First-principles data

Crystal; Symmetry; Case; Theory; Remark; Maximum displacement of a host atom from its unrelaxed position [Å]
Y2Pt5Si2; P4/mmm; neutral Pt vacancy (next to 2 Si), 36-atom cell; r2SCAN; -; 0.146
TaNb2Rh3; P4/mmm; neutral O interstitial, 24-atom cell; r2SCAN; -; 0.188
Nb5MoSn2; P-4m2; neutral C interstitial, 32-atom cell; r2SCAN; -; 0.335
Sc8As3Te3Se; R-3m; neutral H interstitial, 30-atom cell; r2SCAN; -; 0.185
CuSO3; C2/m, no. 12; neutral O vacancy (3-fold site), cell size N_atoms = 30; rVV10; -; 0.776
molybdenum nitride trichloride; P-1, no. 2; neutral Mo vacancy (site 2 of 2), cell size N_atoms = 40; r2SCAN+rVV10; -; 1.566
ordered Sn0.0625Si0.4375Ge0.5; P3m1, no. 156; neutral interstitial O atom, cell size N_atoms = 32; r2SCAN; -; 0.423
SnIn3Cu8; Cm, no. 8; neutral interstitial N atom, cell size N_atoms = 36; r2SCAN; -; 0.392
Cu5Pt5Y2; Pmmm, no. 47; neutral interstitial H atom, cell size N_atoms = 24; r2SCAN; -; 0.145
LaKSiS4; P21, no. 4; neutral interstitial H atom, cell size N_atoms = 28; r2SCAN; -; 0.344
AlGa2As3; Cc, no. 9; neutral Al interstitial, cell size N_atoms = 48; r2SCAN; -; 0.145
palladium phosphide sulfide; P213, no. 198; neutral S vacancy, cell size N_atoms = 24; r2SCAN; -; 0.232
LaAu2AgAl2; P-3m1; neutral C interstitial, 24-atom cell; r2SCAN; -; 0.324
HfV2WO10; P4; neutral O interstitial, 28-atom cell; r2SCAN; -; 0.712
GaIn5Se4S2; P3m1, no. 156; neutral Ga interstitial, cell size N_atoms = 36; r2SCAN+D3(BJ); -; 0.319
Al2Ga6NP7; Pm, no. 6; neutral Ga vacancy (site 6 of 6), cell size N_atoms = 32; r2SCAN; -; 0.333
K8Na3Tl13; R-3m; neutral K interstitial, 24-atom cell; r2SCAN; -; 1.008
Ca5As4P4; C2/m, no. 12; neutral interstitial Li atom, cell size N_atoms = 26; r2SCAN; -; 0.423
HfSiO4; I41/amd; neutral O vacancy, 36-atom cell; r2SCAN; -; 0.229
Ti4ZnInN2; P-6m2; neutral Ti interstitial, 32-atom cell; r2SCAN; -; 1.752
PtIrGe; F-43m, no. 216; neutral Pt interstitial, cell size N_atoms = 24; r2SCAN; -; 0.100
SnGe7Se7Te; Pm, no. 6; neutral Ge vacancy (site 3 of 7), cell size N_atoms = 32; rVV10; doubtful: the cells may differ in a second way, such as a distortion that only some of them made, so their differences needn't come from the stated change; 1.142
Pt9MnSc2; P4/mmm, no. 123; neutral interstitial O atom, cell size N_atoms = 24; PBEsol; -; 0.268
Cd2MgSe3; Cm, no. 8; neutral Cd interstitial, cell size N_atoms = 24; r2SCAN; -; 0.431